DFT results

Within PBE, CsAu4Sn5 (space group P-6m2) is found to have a formation energy of -0.20 eV per atom.
Within r2SCAN, orthorhombic Ga2SrB2O7 (space group Cmcm) is found to have a formation energy of -2.57 eV per atom.
Within r2SCAN+rVV10, tetragonal ZnPbLi2O4 (space group I-42m) is found to have a formation energy of -1.60 eV per atom.
Within HSE (33% exact exchange) defect energies in mass action, zinc-doped GaSb with a dopant concentration of 10^19.4 cm⁻³, grown at 500 °C and anion share 0.65 (remark: in holes, at the solubility limit) is found to have a log10 of the doping limit per cm³ of 20.38.
Within r2SCAN+rVV10, monoclinic SnIn3Br5 (102) (space group P21/m) is found to have a surface energy of 0.16 J/m².
Ga-doped Si (10^19 cm⁻³) grown at 1100 °C was studied in r2SCAN (remark: in holes, at the solubility limit), where its log10 of the doping limit per cm³ equals 20.39.
Within r2SCAN+rVV10, rhombohedral ZnYRbTe3 (space group R3m) is found to have a density of 5.08 g/cm³, an energy above competing phases of 42 meV/atom and a cohesive energy of 3.64 eV/atom.
LaI2 (space group P-3m1) was studied in r2SCAN+rVV10, where its exfoliation energy equals 13.7 meV/Å².